Calculated properties

Within r²SCAN+rVV10, W2Te3Se (Pmn21) is found to have a bulk modulus B0 of 43 GPa.

Within r2SCAN meta-GGA, a (110) slab of Na2BiSbO6 (Pnn2) (remark: may be polar) is found to have an E_surf of 0.90 J m-2.

Within r2SCAN meta-GGA, SbB4As3O16 (R3) is found to have an E_f of -1.74 eV/atom.

SrMn15TeS15 (Cm) was studied in HSE06 hybrid DFT, where its magnetic moment per atom equals 0.16 μB/atom.

Within r2SCAN meta-GGA, Hf9TiSnO21 (P-1) is found to have an E_f of -3.58 eV/atom.

Within HSE06 hybrid DFT, NbAsO4 (P21/c) is found to have a computed Eg of 4.13 eV.

Within HSE06 hybrid DFT, Zn4Be6Ge3Si7N20 (P21) is found to have a computed minimum vertical gap between the valence and conduction bands of 5.30 eV, a density of 4.48 g/cc and a formation energy with respect to competing phases of 33 meV atom⁻¹.

A (210) slab of HoPt (Pnma) was studied in r2SCAN meta-GGA, where its work function φ equals 3.45 eV.

Sr4CuTa3O12 (P21/c) was studied in r2SCAN meta-GGA, where its bulk modulus B0 equals 151 GPa.

SbAsSeS2 (Pnma) was studied in r²SCAN+D4, where its magnetic moment per atom equals 0.00 μB/atom.

SrCaZr10Bi2N5 (P-4m2) was studied in r2SCAN meta-GGA, where its shear modulus of elasticity equals 53 GPa and its E equals 135 GPa.

Within r2SCAN meta-GGA, the (100) surface of Tm (Fm-3m) is found to have a work function φ of 2.73 eV. When Tm (hcp, P63/mmc) is measured, the work function is 3.12 eV (thermionic).

Ca3CuAu6Ge4 (Imm2) was studied in r2SCAN meta-GGA, where its E_f equals -0.51 eV/atom.

MgSnO3 (P-31c) was studied in a fit to the RPA's screening (on r²SCAN's bands), where its range-separation parameter of the model dielectric function equals 1.41 Å⁻¹.

MgBeSiC2 (P3m1) was studied in r2SCAN meta-GGA, where its bulk modulus B0 equals 167 GPa.

RbBaBiTeO6 (F-43m) was studied in r²SCAN+rVV10, where its shallow-donor binding energy in the hydrogenic effective-mass approximation equals 6.4 meV, its hydrogenic donor radius equals 38.7 Å and its ε_static (point-charge screening) equals 29.4.

Within HSE06 hybrid DFT, CsRbSc2O4 (Pc) is found to have a computed Eg of 5.13 eV.

Within GGA-PBEsol, Ca8GaGe3 (Pm-3m) is found to have a mean atomic volume of 30.4 Å³/atom.

Within r2SCAN meta-GGA, CeGdO3F (Cmme) is found to have a bulk modulus B0 of 165 GPa.

A (112) slab of ordered Mg0.5Zn0.5Se (P-4m2) (slab: large) was studied in the study of adsorption in HSE06 (starting from r²SCAN's structures), where its ΔE_ads(CO) at the HSE06 level equals -0.41 eV.

Pr2CI2 (P-3m1) was studied in rev-vdW-DF2, where its density equals 6.04 g/cc and its formation energy with respect to competing phases equals 132 meV atom⁻¹.

NiOsSb4 (P21/c) was studied in r2SCAN meta-GGA, where its density equals 9.37 g/cc, its cohesive energy of the solid equals 3.91 eV/atom and its density of states at the Fermi level equals 0.101 per eV per atom.

Within HSE06 hybrid DFT, C4H4O4N4 (Pna21) is found to have a computed minimum vertical gap between the valence and conduction bands of 3.38 eV.

Within a learned potential, on a structure that the potential relaxed and DFT didn't, LaPt (Pm-3m) is found to have a mean atomic volume of the structure optimised with a machine-learned potential and not with DFT of 23.84 Å³/atom, a ΔEf with both energy and relaxation from an ML potential instead of DFT of -1.011 eV/atom and a MLIP energy above competing phases (MLIP-relaxed structure, no DFT relaxation) of 112 meV atom⁻¹. In the lab, LaPt (Cmcm) shows a formation enthalpy of -199 kJ/mol (298 K, high temperature calorimetry).

Co8IrPt23 (P4/mmm) was studied in r2SCAN meta-GGA, where its maximum magnetic moment on an individual atom equals 2.28 Bohr magnetons, its net magnetization equals 0.62 T, its magnitude of the spin polarisation P at the Fermi energy equals 34 % and its energy of the lowest non-ferromagnetic order relative to the ferromagnetic state equals 11 meV per magnetic atom.

A (112) slab of TaWB2 (C2/m) was studied in r2SCAN meta-GGA, where its r2SCAN-calculated energy of nondissociative adsorption of N2 equals -0.76 eV.

Within r2SCAN meta-GGA, NiPdGe (P4/nmm) is found to have a density of 9.75 g/cc, a formation energy with respect to competing phases of -45 meV atom⁻¹, a cohesive energy of the solid of 4.65 eV/atom and a density of states at the Fermi level of 0.15 per eV per atom. In experiments on NiPdGe (P4/nmm), the density is 9.74 g/cm³ (PbFCl type, X-ray density, X-ray diffraction).

A (001) slab of Ca4Ti3O10 (Pbca) (slab: large) was studied in the study of adsorption in HSE06+D4 (starting from r²SCAN's structures), where its HSE06-D4 adsorption energy of OH equals 1.39 eV.

PtZn3 (Pm-3m) was studied in r²SCAN+rVV10, where its mean atomic volume equals 13.8 Å³/atom.

Na2Si7As6 (P21/m) was studied in r²SCAN+rVV10, where its density equals 3.35 g/cc, its formation energy with respect to competing phases equals 14 meV atom⁻¹ and its cohesive energy of the solid equals 3.85 eV/atom.

Mg2Sc7InTiTe14Se2 (R3m) was studied in r²SCAN+rVV10, where its density equals 4.97 g/cc, its formation energy with respect to competing phases equals 25 meV atom⁻¹ and its cohesive energy of the solid equals 4.24 eV/atom.

Si36B2C33O (P31m) was studied in r2SCAN meta-GGA, where its density equals 3.18 g/cc, its formation energy with respect to competing phases equals 46 meV atom⁻¹ and its cohesive energy of the solid equals 6.33 eV/atom.